DFT results

According to PBE, HfZrN (Pmn2<sub>1</sub>, #31) has an E<sub>f</sub> of -1.22 eV/atom.

At the MACE-MPA-0 (machine-learned potential) level, Hg<sub>2</sub>Mg<sub>3</sub>ZnSe<sub>6</sub> (P1, #1) shows a B<sub>0</sub> of 44 GPa.

At the PBEsol level, the BaHfTe<sub>3</sub>(100) surface (Pnma, #62) (12.0 Å thick film) shows an EA of 4.50 eV.

At the vdW-DF-cx level, a 2D slab of 3R-WS<sub>2</sub> (thickness of 2 layers) (remark: doubtful) shows an EA of 3.94 eV.

According to r2SCAN+D3(BJ)-ATM, the orthorhombic perovskite SrHfO<sub>3</sub>(100) surface (Pnma, #62) (8.7 Å thick film) has an E<sub>surf</sub> of 1.61 J m⁻².

According to PW91, a sheet of Bi3SbTe6 has a calculated band gap of 0.81 eV.

According to MS2, CuO (P4<sub>2</sub>/mmc, #131) has a DOS near E<sub>F</sub> (about ±0.4 eV) of 0.555 states/eV per atom.

At the LDA level, a neutral aluminum vacancy (site 6 of 6) in Al<sub>3</sub>N<sub>2</sub>P (P3m1, #156) (36-atom supercell) shows a DOS near E<sub>F</sub> (about ±0.4 eV) of 0.092 states/eV per atom.

At the PBE level, a neutral tellurium-on-bismuth antisite defect in Bi<sub>2</sub>O<sub>2</sub>Te (I4/mmm, #139) (25-atom supercell, referenced to the pure elements) shows an energy of formation of 1.79 eV.

At the PBEsol level, substitutional oxygen on the nitrogen site in Zr<sub>3</sub>CN (R3c, #161) (on 1 of 6 sublattice sites) shows a lattice constant a of 5.657 Å, a unit-cell edge length c of 15.79 Å, a mean dopant-site bond length (CN = 6) of 2.306 Å and a relative change in volume per atom of -0.058 %.

According to r2SCAN+D4, the GaAl<sub>2</sub>As<sub>3</sub>(11-20) surface (P3m1, #156) (8.0 Å thick film) (remark: doubtful: it includes the strain energy of another functional's geometry) has an E<sub>surf</sub> of 0.91 J m⁻².

According to PBE, the YTiGe(100) surface (P4/nmm, #129) (10.0 Å thick film) has a vacuum work function of 3.58 eV.

At the LDA level, the LiMg<sub>2</sub>Ga(110) surface (Fm-3m, #225) (4.6 Å thick film) (remark: doubtful) shows a DOS near E<sub>F</sub> (about ±0.2 eV) of 0.273 states/eV per atom.

According to PBEsol, the (100) surface of BaPb (Cmcm) (10.6 Å film) has a DOS near E<sub>F</sub> (about ±0.2 eV) of 0.946 states/eV per atom.

At the PBEsol level, a neutral aluminum-on-antimony antisite defect in Al<sub>3</sub>AsSb<sub>2</sub> (Cm, #8) (30-atom supercell at -1% (001) epitaxial strain) (remark: doubtful) shows a net μ<sub>spin</sub> per cell of 0.497 μB and a largest local spin magnetic moment μ<sub>spin</sub> of 0.043 μB.

At the LDA level, Mo<sub>4</sub>Se<sub>7</sub>S (R3m, #160) (remark: doubtful: it includes the strain energy of another functional's geometry) shows an E<sub>f</sub> of -0.74 eV/atom.

At the PET-OMat-S (machine-learned potential) level, HfZr2N3 (Immm) shows a B<sub>0</sub> of 241 GPa.

At the SCAN level, the (11-20) surface of Cd2HgSeTe2 (P3m1) (6.8 Å film) shows a calculated band gap of 1.22 eV.

At the PBEsol level, the CrTiHfN<sub>3</sub>(110) surface (I4mm, #107) (6.5 Å thick film) shows a vacuum work function of 2.89 eV.

At the HSE06@PBE level, a 2D slab of In<sub>2</sub>PBr (Pmn2<sub>1</sub>, #31) (number of layers: 1) shows a calculated band gap of 0.64 eV.

According to PBE, substitutional arsenic on the phosphorus site (site 3 of 3) in a sheet of SiP (on 1 of 18 sublattice sites) has an energy of substitution of 0.19 eV.

According to PBE, the IrMoO<sub>5</sub>(010) surface (Amm2, #38) (5.9 Å thick film) has a mean nearest-neighbor separation of 1.890 Å, a film thickness t from the outermost nuclear positions of 4.876 Å and a shortest interatomic contact of 1.827 Å.

At the PBEsol level, substitutional indium on the silicon site in Ge<sub>9</sub>Si (I-4m2, #119) (on 1 of 5 sublattice sites) shows a lattice constant a of 4.008 Å, a unit-cell edge length c of 28.32 Å, a mean dopant-site bond length (CN = 4) of 2.575 Å and a relative change in volume per atom of 1.201 %.

At the MACE-MPA-0 (machine-learned potential) level, PtPdGeSi (Pmn2<sub>1</sub>, #31) shows a Voigt–Reuss–Hill shear modulus of 50.37 GPa, an isotropic Young's modulus in the Voigt–Reuss–Hill (VRH) scheme of 135.3 GPa, a Poisson's ratio (Voigt–Reuss–Hill average) of 0.343, a polycrystalline P-wave velocity of 4.461 km s⁻¹, a transverse acoustic velocity v<sub>T</sub> in polycrystalline form of 2.182 km s⁻¹ and a Debye temperature (elastic) of 290.9 K.

At the LDA level, the (100) surface of CoNiGeSi (P21) (4.5 Å film) shows a DOS near E<sub>F</sub> (about ±0.2 eV) of 0.734 states/eV per atom.

According to PBE+D3(BJ), a neutral molybdenum-on-rhenium antisite defect in MoReS<sub>3</sub>Se (P3m1, #156) (24-atom supercell) (remark: doubtful: the cells may differ in a second way, such as a distortion that only some of them made, so their differences needn't come from the stated change) has an average outward displacement of the defect's nearest neighbors of 0.008 Å and a displacement d<sub>max</sub> of the most displaced host atom of 0.186 Å.

According to r2SCAN, substitutional oxygen on the nitrogen site (site 8 of 8) in WMo<sub>3</sub>N<sub>4</sub> (P3m1, #156) (12.5% O substitution) has a DOS near E<sub>F</sub> (about ±0.4 eV) of 0.407 states/eV per atom.

At the PBE level, neutral carbon at an interstitial site in V<sub>2</sub>H (I4<sub>1</sub>/amd, #141) (24-atom supercell) shows a DOS near E<sub>F</sub> (about ±0.4 eV) of 0.579 states/eV per atom.

According to PBEsol, the GeSi<sub>3</sub>(11-20) surface (R3m, #160) (hydrogen-terminated film, 5.8 Å thick) has a slab thickness between the outermost non-H nuclei of 3.880 Å and a shortest distance between non-H atoms of 2.340 Å.

According to PBEsol, substitutional chromium on the iron site in MnFeNi (P3m1, #156) (11.1% Cr substitution) has a DOS near E<sub>F</sub> (about ±0.4 eV) of 1.369 states/eV per atom.

According to AM05, a neutral N vacancy in rock-salt YN (Fm-3m) (32-atom cell) (remark: doubtful) has a net μ<sub>spin</sub> per cell of 0.001 μB and a largest local spin magnetic moment μ<sub>spin</sub> of 0.000 μB.

At the LDA level, SnZnSe2 (R3m) shows a Voigt–Reuss–Hill shear modulus of 17.25 GPa, an isotropic Young's modulus in the Voigt–Reuss–Hill (VRH) scheme of 43.90 GPa, an elastic stiffness c11 of 78.69 GPa, an elastic stiffness c12 of 26.95 GPa and an elastic stiffness c13 of 14.45 GPa.